At the SCAN+rVV10 level, the monoclinic IrAsTe(100) surface in P2₁/c (12.4-Å-thick slab) (remark: doubtful: it includes the strain energy of another functional's geometry) shows an E_surf of 1.00 J/m^2.

According to r²SCAN, the (100) surface of tetragonal SrRh₂Ga₂ intermetallic in I4/mmm (8.6-Å-thick slab) has an E_surf of 1.43 J/m^2.

According to HSE, the (010) surface of orthorhombic CaMg₅Cu₂ intermetallic in Immm (12.3-Å-thick slab) (remark: doubtful: it includes the strain energy of another functional's geometry) has an E_surf of 0.79 J/m^2.

According to HSE, the (010) surface of YbH2O2Cl in P21/m (3.5 Å film) (remark: doubtful: it includes the strain energy of another functional's geometry) has an E_surf of 0.22 J/m^2.

According to HSE, the cubic Rb₂PoBr₆(111) surface in Fm3̄m (12.5-Å-thick slab) has an E_surf of 0.04 J/m^2.

At the HSE level, the trigonal PbVAsO₆(112̄0) surface in P312 (5.0-Å-thick slab) shows an E_surf of 0.11 J/m^2.

At the LDA level, the monoclinic lithium barium gallium phosphide LiBaGaP₂(100) surface in C2/m (10.8-Å-thick slab) (remark: doubtful: it includes the strain energy of another functional's geometry) shows an E_surf of 0.98 J/m^2.

According to MACE-MPA-0 (machine-learned potential), the (001) surface of tetragonal Fe₃Co₂ intermetallic in I4/mmm (14.1-Å-thick slab) has an E_surf of 2.57 J/m^2.

At the HSE12s level, the (100) surface of Nb3Al2 in P4/mbm (10.4 Å film) (remark: doubtful: it includes the strain energy of another functional's geometry) shows an E_surf of 2.80 J/m^2.

At the HSE03 level, the hexagonal ScSH(112̄0) surface in P6̄m2 (8.7-Å-thick slab) (remark: doubtful: it includes the strain energy of another functional's geometry) shows an E_surf of 1.21 J/m^2.

According to vdW-DF-C09, the tetragonal scandium tantalum niobium germanide Sc₂TaNbGe₂(001) surface in P4̄m2 (14.7-Å-thick slab) (remark: doubtful: it includes the strain energy of another functional's geometry) has an E_surf of 1.38 J/m^2.

According to LDA, the (0001) surface of Mn3Sn in P63/mmc (8.5 Å film) (remark: doubtful: it includes the strain energy of another functional's geometry) has an E_surf of 2.26 J/m^2.